compound, symmetry, case, theory, remark, result
Cu, "Fm3̄m, no. 225", "Ta_Cu + B_i defect complex, 108-site supercell, pair separation 4.14 Å, 1 common host neighbor, B coordinated by 6 Cu", r2SCAN, not checked against measurements; the lone B has another site of nearly the same energy, Eb (positive if bound) -0.015 eV
the first transition state in the aqueous cleavage of the Si-N bond of Si(OH)3-NH2 (a cluster model of silicon nitride) by H2SO4, -, "3 further explicit waters, etchant at 1 mol/L, its parts already together, associative path; at this point: Si-O forms and H transfer", B3LYP-D4/C-PCM, -, Si–N distance to the leaving group 1.872 Å; modulus of the imaginary frequency ωi 118 cm⁻¹; length of the partially formed Si-O bond 2.254 Å; angle between the incoming and leaving groups at the reaction center 177 degrees